DFT results

[r2SCAN ΔSCF on r2SCAN+rVV10 geometries] pristine monoclinic HfO2(001), F atom (in C5HF6O2; bonded to C, and to Hf of the surface) of reacted hexafluoroacetylacetone (enol) (split into C5HF6O2 (on Hf and O) and H (on O)), adsorbate coverage of 0.95 per nm² (remark: not checked against measurements; the surface is metastable, as it has a lower form; other products may be lower): core-level F 1s binding-energy shift (relative to F bonded to C in gaseous Hhfac, F-C 1.35 Å) = -1.21 eV, initial-state part of the F 1s shift (relative to F bonded to C in gaseous Hhfac, F-C 1.35 Å) = 0.54 eV, final-state (screening) part of the F 1s shift (relative to F bonded to C in gaseous Hhfac, F-C 1.35 Å) = -1.75 eV